* In4GaP3As2 in Imm2, (100) surface, 4.1 Å film: HSEsol calculated band gap 2.31 eV
* Mn₂MgO₈ in P-3m1, two-dimensional crystal, 2 monolayers: HSEsol electron affinity 6.53 eV
* CuMgP in F-43m, neutral Cu-on-Mg antisite defect (CuMg), 24-atom supercell: DFT-PBEsol (remark: doubtful) net spin moment of the cell 0.231 μB, largest spin moment on one atom 0.015 μB
* Pd7Al3 in C2/m: DFT-r2SCAN shortest distance between two atoms 2.532 Å
* V₄N₂PAs(11-20) surface in P-6m2, thickness t = 4.5 Å: optB88-vdW density of states within about 0.2 eV of the Fermi level 0.753 states/eV per atom
* Cd2STe in Cm, neutral S-on-Te antisite (site 1 of 2), 32-atom cell: DD-RSH-CAM calculated widest gap near the Fermi level 1.296 eV, calculated gap between filled and empty levels 1.296 eV
* Ir₃Mn₃Zr₃SiGe₂ in Imm2: DFT-HSE06 calculated band gap 1.57 eV
* AlCo₈Nb₂Ti in Fmm2: DFT-PBEsol density 8.631 g/cm³, mean distance to the nearest neighbour 2.481 Å, lattice constant a 6.959 Å, lattice constant b 7.289 Å, lattice constant c 22.22 Å, mean distance from Ti to its 12 nearest neighbours 2.542 Å
* Tl₂Pd₃Se₂ in R-3m, S on the Se site (SSe), 1-in-8 replacement: LAK density of states within about 0.4 eV of the Fermi level 0.516 states/eV per atom
* WC-type molybdenum mononitride in P-6m2, Sb on the Mo site (SbMo), x_Sb = 5.56%: mTASK density of states within about 0.4 eV of the Fermi level 0.488 states/eV per atom
* TaSrBa₂O₆(010) surface in C2/m, thickness t = 9.1 Å: HISS (remark: doubtful: it includes the strain energy of another functional's geometry) surface energy 0.98 J/m2
* HfTa5Mo4 in P4/mmm: MS-B86bl density of states within about 0.2 eV of the Fermi level 0.906 states/eV per atom